r2SCAN+U gives tetragonal Fr₂V₃O₈ [P4bm, no. 100] a magnetisation of 0.046 T.